Simulation summary

formula & symmetry & theory & electron effective mass m$_n$* (density of states) [mₑ] & effective density of states in the conduction band at 300 K [cm⁻³] & E(next same-spin CB) − E(lowest CB) [eV] & hole mass [mₑ] & hole DOS mass m$_{dh}$ [mₑ] & N$_v$ at 300 K [cm⁻³] \\
\hline
orthorhombic CaMn$_2$O$_4$ & Pnma, No. 62 & r²SCAN+U & 2.8 & 1.2e+20 & 0.32 & 2.6 & 5.8 & 3.5e+20 \\